a regular Ga atom (as a self-trapping site) near the interface of amorphous SiO2 on amorphous InGaZnO4 (model 2) (6.1 Å into the amorphous InGaZnO4 from interface 2, at a site bonded to 4 O) was studied in r²SCAN (remark: one site in one model; shallow levels aren't counted), where its equilibrium charge state over the entire bandgap of amorphous InGaZnO4 equals 0.00 e.